Task: estimate the r2SCAN result for an N dangling bond backed by two Si and one Ga, with the N replaced by O, near the Si3N4/polar Al0.25Ga0.75N interfaces (amorphous Si3N4 on Al0.25Ga0.75N(0001) (metal polarity), interface 1, 1.4 Å into the Si3N4) (remark: one site in one model; one charge is only metastable; its depth differs with its charge; the same calculation in HSE06 missed its lab check).
Answer: energy of the -1/-2 transition level relative to the valence-band edge of Al0.25Ga0.75N 2.95 eV